1. gas-phase dissociation GeMe2(OMe) → GeMe(OMe) + CH3: r2SCAN-D4//ωB97X-D3(BJ) (remark: not checked against measurements) bond cleavage energy at 0 K 1.51 eV
2. dissociation of LuI2 into LuI and I in the gas phase: CCSD(T)//ωB97X-D3(BJ) (remark: not checked against measurements) bond cleavage energy at 0 K 2.97 eV
3. gas-phase dissociation AlMeBr2 → AlBr2 + CH3: B2GP-PLYP-D3(BJ)//ωB97X-D3(BJ) (remark: not checked against measurements) bond cleavage energy at 0 K 3.41 eV
4. dissociation of InBr3(CO) into InBr2(CO) and Br in the gas phase: PBE0-D3(BJ)//ωB97X-D3(BJ) (remark: not checked against measurements) bond cleavage energy at 0 K 3.23 eV